Sc2CrAl3 (P63/mmc) by r²SCAN → colour CIELAB (L*) 79, colour CIELAB (a*) 0.00, colour CIELAB (b*) 3, colour CIELAB (C*) 3
TiZnAl2 (P4/mmm, no. 123) by r²SCAN → colour CIELAB (L*) 78, colour CIELAB (a*) -5, colour CIELAB (b*) 6, colour CIELAB (C*) 8
RhPd2AuIn4 (R-3m, no. 166) by r²SCAN → colour CIELAB (L*) 76, colour CIELAB (a*) 5, colour CIELAB (b*) 4, colour CIELAB (C*) 7
YAu2Al3 (C2/m, no. 12) by r²SCAN → colour CIELAB (L*) 77, colour CIELAB (a*) 0.00, colour CIELAB (b*) -1, colour CIELAB (C*) 1
LaMgZn2Si2 (P-3m1, no. 164) by r²SCAN → colour CIELAB (L*) 77, colour CIELAB (a*) 4, colour CIELAB (b*) -2, colour CIELAB (C*) 5
MoNi2Rh (I-4m2) by r²SCAN → colour CIELAB (L*) 84, colour CIELAB (a*) 1, colour CIELAB (b*) -6, colour CIELAB (C*) 6
BaPdGa (Pbcm, no. 57) by r²SCAN → colour CIELAB (L*) 81, colour CIELAB (a*) -1, colour CIELAB (b*) 8, colour CIELAB (C*) 8
ordered Ag3Ga0.5Al0.5 (P4/mmm, no. 123) by r²SCAN → colour CIELAB (L*) 93, colour CIELAB (a*) -3, colour CIELAB (b*) 10, colour CIELAB (C*) 10